{"formula": "am-Ga2O3", "case": "Ga atom (bonded to 4 O at 1.78 to 1.93 Å), quenched sample no. 7, free of defects", "xc": "r2SCAN", "remark": "such values missed their lab check; a learned potential made the glass", "C_Q(⁷¹Ga) [MHz]": 24.8, "electric field gradient asymmetry parameter": 0.88}
{"formula": "the gas-phase protolysis RuOF4 + (CH3)2NNH2 → RuO(CH3N(CH3)NH)F3 + HF", "xc": "transition-state theory with Eckart tunneling on r²SCAN-D4//ωB97X-D3(BJ)", "remark": "the same calculation in ωB97M-V missed its lab check on rates; in ωB97M-V at 300 °C it's limited by collisions, so only an upper bound; overstated, as the saddle lies below the reactants", "decadic logarithm of the reaction rate constant in cm³ per molecule per second at 100 °C in the high-pressure limit": -9.5, "decadic logarithm of the reaction rate constant in cm³ per molecule per second at 200 °C in the high-pressure limit": -9.4, "decadic logarithm of the reaction rate constant in cm³ per molecule per second at 300 °C in the high-pressure limit": -9.4, "decadic logarithm of the reaction rate constant in cm³ per molecule per second at 400 °C in the high-pressure limit": -9.4}
{"formula": "alpha-quartz germanium dioxide", "sg": "P3_121, #152", "case": "defect pair of a N substitutional on O and H at an interstitial site, charge 0, C1 symmetry, atom: the defect's N, with 1 H and 2 Ge as neighbours", "xc": "r2SCAN", "Einstein wavenumber ν̃_E in the stiffest direction with the remaining atoms held fixed [cm-1]": 990, "single-atom vibrational frequency along the axis of intermediate stiffness with all other atoms frozen [cm-1]": 890, "Einstein wavenumber along the softest principal axis (all other atoms fixed) [cm-1]": 380}
{"formula": "InAs", "sg": "F-43m", "case": "under a constant hydrostatic tension of 2 GPa, in shear on (111) along [11-2], other stresses relaxed, stress and strain counted from the hydrostatic state", "xc": "r2SCAN", "minimum eigenvalue of the acoustic tensor at 35% shear strain [GPa]": 3.2}
{"formula": "hydrogen interstitial (H_i) in amorphous In-Hf oxide with In:Hf = 5:1", "case": "q = -1, H–In = 1.72 and 2.04 Å, nearest O at 2.47 Å from H", "xc": "r2SCAN", "remark": "a learned potential made the glass; this method's wavenumbers just missed their lab check", "highest harmonic wavenumber of H [cm-1]": 1773, "net Bader charge of H [e]": -0.35}
{"formula": "bilayer of GaSe-type Ga2SSe (S-Ga-Ga-Se from the bottom) on H-MoTe2 in AbA CbbC stacking", "case": "atomic planes listed from the bottom, A/B/C for anions, layers strained to share one in-plane unit cell", "xc": "r²SCAN+rVV10", "remark": "not checked against measurements", "VBM at K relative to the vacuum level above [eV]": -4.905, "fraction of the VBM state localized on layer 1 from the bottom [%]": 100, "fraction of the VBM state localized on layer 2 from the bottom [%]": 0.00, "E_C(K) − E_vac,top [eV]": -3.874, "CBM weight on layer 1 from the bottom [%]": 100, "CBM weight on layer 2 from the bottom [%]": 0.00}
{"formula": "TaN (tantalum nitride)", "sg": "P-6m2, #187", "case": "S at an interstitial site, S kicks out one N and occupies its site, H2S and H2 partial pressures of 1 bar each, neglecting compound formation", "xc": "RPBE on rescaled r²SCAN geometries", "remark": "not checked against measurements; the small cell strains the interstitial, raising its energy", "log10 of the sulfur solubility (atoms per host atom) at 100 °C": -94.2, "log10 of the sulfur solubility (atoms per host atom) at 400 °C": -53.4, "log10 of the sulfur solubility (atoms per host atom) at 800 °C": -34.4}
{"formula": "NbF5 + CH3C(O)OH → Nb(CH3C(O)O)F4 + HF (protonolysis, gas phase)", "xc": "ωB97M-V//ωB97X-D3(BJ)", "Eckart-barrier tunneling enhancement factor at the highest saddle point at 100 °C": 1, "Eckart-barrier tunneling enhancement factor at the highest saddle point at 200 °C": 1, "Eckart-barrier tunneling enhancement factor at the highest saddle point at 300 °C": 1, "Eckart-barrier tunneling enhancement factor at the highest saddle point at 400 °C": 1}
{"formula": "GeSe2 in non-crystalline form", "case": "reaction Ge-Se + NH3 → Ge-NH2 + H-Se of one molecule with one Ge-Se bond, attack at the Ge of one GeSe4 unit, 2.38 Å bond taken as typical, leaving Se shared by 2 Ge with a bridging angle of 80°", "xc": "r²SCAN on r²SCAN+rVV10 geometries", "remark": "not checked against measurements; a learned potential made the glass", "energy of the pre-reaction complex relative to the gas-phase molecule and the bare glass [eV]": -0.31}
{"formula": "polar Pca2₁ phase of HfO2 with 6.25 cat.% Sc and compensating vacancies on 1.56% of O sites", "case": "(111) film, -1% biaxial strain, Hf30Sc2O63 SQS cell, homogeneous polarization switching via the tetragonal phase", "xc": "LDA", "remark": "the same calculation in r2SCAN+rVV10 missed its lab check; real films switch at far lower fields", "forward intrinsic coercive field (maximum-slope estimate from the switching path) [MV/cm]": 15.3, "ideal coercive field from the steepest point of the switching energy profile, backward [MV/cm]": 13.7}
{"formula": "hydrogen interstitial (H_i) in amorphous In-Sb oxide with In:Sb = 5:1", "xc": "HSE06", "remark": "a learned potential made the glass; probably too shallow; leaves out levels buried in the valence band", "site-to-site spread (SD) of the occupied H Kohn-Sham eigenvalue, charge state -1 [eV]": 0.18}
{"formula": "Si44O66 model of amorphous SiOₓ with x = 1.5", "case": "one N2 molecule, most stable site in a single supercell, center 3.05 Å from the nearest unperturbed host atom, shortest guest–host distance d(N–O) = 2.95 Å", "xc": "r²SCAN on r²SCAN+rVV10 geometries", "remark": "not checked against measurements; the glass is a bond-switching model", "ΔE_sol (free gas → dissolved state, negative if exothermic) [eV]": -0.06}
{"formula": "SiH3* ⟶ SiH2* + H* on a 15.3 nm⁻² Si-precovered, Si-terminated IrSi(011) surface (b < a < c)", "case": "simulation cell of 1.57 nm² in the surface plane", "xc": "rev-vdW-DF2", "remark": "not checked against measurements; the surface itself rearranges; the layer is metastable", "surface reaction energy ΔE, each adsorbate in its own cell [eV]": -0.65}
{"formula": "a bilayer of H-MoSTe (Te-Mo-S from the bottom) on H-MoSTe (S-Mo-Te from the bottom) in AbA BcB stacking", "case": "sites lettered from the bottom, anions in capitals", "xc": "HSE06 on r²SCAN+rVV10 geometries", "remark": "not checked against measurements", "zone-center VBM energy with the top-side vacuum level set to zero [eV]": -6.316, "fraction of the VBM state localized on layer 1 from the bottom [%]": 41, "fraction of the VBM state localized on layer 2 from the bottom [%]": 59, "energy of the conduction band bottom at 0.59 of the Γ-to-K line with the top-side vacuum level set to zero [eV]": -4.922, "CBM weight on layer 1 from the bottom [%]": 56, "CBM weight on layer 2 from the bottom [%]": 44}
{"formula": "cubic boron nitride", "case": "migration of the Mn interstitial, path: the lowest for long-range travel, charge +2", "xc": "PBEsol", "remark": "a change of spin could lower the barrier; not checked against measurements", "barrier height for migration [eV]": 2.88}
{"formula": "(101) surface of α-cristobalite SiO2 with 4.9 Q³ silanols/nm²", "case": "band of the scissor of OH2 bonded to Mg (one mode per cell) at the reacting site before the step Mg-O-H* + HfCl4 → Mg-O-HfCl3* + HCl (earlier: MgCp2 binds at O-H and loses Cp as CpH, then H2O replaces the grafted group's Cp with OH, releasing CpH), lateral cell size 1.6 nm²", "xc": "PBEsol", "remark": "not checked against measurements; other bonds also changed, which the equation doesn't show", "IR intensity per cell with the field normal to the surface [km/mol]": 10}